Simulation summary

Crystal, System, Theory, Remark, Result
dimerized Si(100)-(2×1) with one terminal Si-Cl bond per dimer atom, "etch step Cl(g) → Cl (on the site's own Si and its neighbour Si), with the surface's Si-Si (the named bond) parted (the first reaction of Cl• near the Si-Si dimer bond of (*Si)2(*SiCl)SiCl; doped with As; As in place of a subsurface Si, two bonds from the site), 1.18 nm² surface cell", rev-vdW-DF2//r2SCAN+rVV10, "not checked against measurements; a state is metallic, and so sensitive to the k-mesh; for very heavy doping, and the dopant's effect is uncertain by about 0.1 eV; without the halogen atom's spin-orbit coupling", ΔE (separated reactants → product) -2.53 eV
HCOOH* dissociation to COOH* + H* on CO/Mo(110) with 7.1 CO species/nm², surface cell area 1.12 nm², optB88-vdW//rev-vdW-DF2, not checked against measurements, ΔE_rxn (species adsorbed separately) -0.47 eV
the reaction SiH2Cl2* → SiH2Cl* + Cl* on Si-terminated MnP-type RhSi(011) (axes b < a < c) precovered with 4.4 CH2CHCH2 per nm², 1.58 nm² cell, rev-vdW-DF2, "not checked against measurements; the layer rearranges into a higher form than its reference, and a lower one may exist", ΔE_rxn (species adsorbed separately) -0.05 eV
elementary step SiH2Cl2* → SiH2Cl* + Cl* on the Si termination of tetragonal WSi2(112) at 12.9 nm⁻² O precoverage, surface cell area 1.24 nm², optB88-vdW//rev-vdW-DF2, not checked against measurements; the surface itself rearranges; may include a further rebuilding of the surface, ΔE_rxn (species adsorbed separately) -0.42 eV
InGaZnO4 in the amorphous state, "reaction Zn-O + HCl → Zn-Cl + H-O of one molecule with one Zn-O bond, Zn–O scission at a site chosen as representative, 1.95 Å bond, target Zn bound to 4 O, leaving-group O shared by 2 Zn and 2 In at 93°, 93° and 127° to the cleaved bond", rev-vdW-DF2 on r2SCAN+rVV10 geometries, the same calculation in r2SCAN+rVV10 missed its lab check on reaction energies; a learned potential made the glass; other bonds change too; the search is unsure in glasses with a metal; the molecule falls apart with no barrier; the attacked bond doesn't fully break, overall reaction energy from the free gas molecule and guest-free glass to the product (negative if downhill) 1.37 eV
the reaction Al(CH3)3* → Al(CH3)2* + CH3* on Al/Rh-terminated RhAl(110) precovered with 7.9 CH3 per nm², 1.01 nm² cell, r2SCAN+rVV10//rev-vdW-DF2, this method puts whole depositions too far uphill; an adsorbed state may be short-lived, ΔE_rxn (species adsorbed separately) 0.53 eV
reaction AlCpI2* → AlCpI* + I* on Al-terminated D023-ZrAl3(110), -, optB88-vdW//rev-vdW-DF2, this method puts whole depositions too far uphill, ΔE_rxn (species adsorbed separately) -0.26 eV
AlN(11-20) clean surface, "reaction Sc (adatom) + Al (top layer) → Sc (top layer) + Al (adatom) (an adatom's exchange into the top layer), 1.07 nm² surface cell", HSE06-D3(BJ)//r2SCAN+rVV10, not checked against measurements, energy of reaction -1.25 eV
the reaction Si2H6* → 2 SiH3* on Si-terminated NiSi2(111) precovered with 1.7 PF3 per nm², 1.15 nm² cell, optB88-vdW//rev-vdW-DF2, not checked against measurements; an adsorbed state may be short-lived, ΔE_rxn (species adsorbed separately) -1.13 eV
5-coordinated surface site of GaF3 (01-12), "ligand transfer F* + SiHCl(CH3)2 → Cl* + SiHF(CH3)2, which hands Cl to a top Ga atom (originally bonded to 5 F), 2.01 nm² surface cell", r2SCAN+rVV10, not checked against measurements; the ligand ends on another atom, ΔEr from the lowest-energy bound state found to the separated products 1.45 eV
reaction Ta((CH3)3CN)(N(CH3)2)N* → Ta((CH3)3CN)N* + N(CH3)2* on N-terminated ε-TaN(10-11), -, RPBE//rev-vdW-DF2, this method puts whole depositions too far uphill, ΔE_rxn (species adsorbed separately) 0.00 eV
reaction Ti(N(CH3)2)2Cl2* + H* → Ti(N(CH3)2)Cl2* + HN(CH3)2* on Si/Ti-terminated C54-TiSi2(131) (axes a < b < c), -, optB88-vdW//rev-vdW-DF2, this method puts whole depositions too far uphill, ΔE_rxn (species adsorbed separately) -1.08 eV
the reaction CO2* → CO* + O* on Si-terminated ZrSi2(021) (axes c < a < b), -, r2SCAN+rVV10//rev-vdW-DF2, not checked against measurements, ΔE_rxn (species adsorbed separately) -1.06 eV
dissociation of adsorbed AlH(N(CH3)2) into adsorbed AlH and adsorbed N(CH3)2 on Al-terminated NiAl(100), -, RPBE//rev-vdW-DF2, this method puts whole depositions too far uphill, ΔE_rxn (species adsorbed separately) -0.48 eV
surface reaction NH3_ads → NH2_ads + H_ads on Rh(211) with 5.6 × 10¹⁴ cm⁻² of preadsorbed Cl, surface cell area 1.07 nm², optB88-vdW//rev-vdW-DF2, not checked against measurements, ΔE_rxn (species adsorbed separately) 0.69 eV
surface dissociation step HN(CH3)2* + * → N(CH3)2* + H* on Si/Ti-terminated Ti5Si3(0001), -, rev-vdW-DF2, not checked against measurements; the program warned about an electronic state, ΔE_rxn (species adsorbed separately) -1.64 eV
La2Hf2O7 in the amorphous state, "reaction Hf-O + H2 → Hf-H + H-O of one molecule with one Hf-O bond, at one 2.15 Å bond picked for a low transition state and for a low product, with the attacked Hf bonded to 6 O, and the leaving O to 2 Hf and 2 La at angles of 90°, 123° and 126° to the bond", PBE0-D3(BJ) on r2SCAN+rVV10 geometries, the same calculation in r2SCAN+rVV10 missed its lab check on reaction energies; a learned potential made the glass; other bonds change too; the search is unsure in glasses with a metal; the energy may include a settling of the glass, overall reaction energy from the free gas molecule and guest-free glass to the product (negative if downhill) -0.19 eV
surface step NiCl2* → NiCl* + Cl* on the Ni termination of δ-Ni2Si(100) (cell axes b < a < c) covered beforehand with 3.8 N(CH3)2 per nm², surface cell area 1.05 nm², RPBE//rev-vdW-DF2, "this method puts whole depositions too far uphill; the surface itself rearranges; the layer rearranges into a higher form than its reference, and a lower one may exist", ΔE_rxn (species adsorbed separately) -0.62 eV
organosilicate glass (SiCOH) with one methyl group to each Si (modelled as Si22C22O33H66), "reaction Si-O + CH3OH → Si-OCH3 + H-O of one molecule with one Si-O bond, at one 1.62 Å bond picked as typical, with the attacked Si bonded to 3 O and 1 C, and the leaving O to 2 Si at an angle of 132° to the bond", rev-vdW-DF2 on r2SCAN+rVV10 geometries, the same calculation in r2SCAN+rVV10 missed its lab check on reaction energies; the glass is a bond-switching model, overall reaction energy from the free gas molecule and guest-free glass to the product (negative if downhill) 0.31 eV
α-cristobalite SiO2(101) with 4.9 NH2 per nm², "etch step (*O)2SiF2 + HCl(g) → (*O)SiClF2 + *OH (HCl breaking the Si-O back bond; once the site has reacted with 1 HF), 1.63 nm² cell", RPBE//r2SCAN+rVV10, "not checked against measurements; the surface is metastable, as it has a lower form", ΔE (separated reactants → product) 1.13 eV; E(product) − E(separated reactants) at the best site found 0.30 eV
the reaction Ru(C2H5)F4* → Ru(C2H4)F4* + H* on Al/Ru-terminated RuAl(110), -, rev-vdW-DF2, this method puts whole depositions too far uphill, ΔE_rxn (species adsorbed separately) -0.32 eV
amorphous As2Se3, "reaction Se-Se + H2 → Se-H + H-Se of one molecule with one Se-Se bond, mean over 3 typical bonds", rev-vdW-DF2 on r2SCAN+rVV10 geometries, the same calculation in r2SCAN+rVV10 missed its lab check on reaction energies; a learned potential made the glass; many such bonds gave no path, overall reaction energy from the free gas molecule and guest-free glass to the product (negative if downhill) 0.26 eV
the reaction H2* → 2 H* on Al/Cu-terminated η2-CuAl(001) (axes b < c < a), -, r2SCAN+rVV10//rev-vdW-DF2, not checked against measurements, ΔE_rxn (species adsorbed separately) -0.34 eV
surface dissociation step CH3CH2CCH* + * → CH3CH2CC* + H* on Co/Si-terminated CoSi2(110), -, RPBE//rev-vdW-DF2, not checked against measurements, ΔE_rxn (species adsorbed separately) 0.96 eV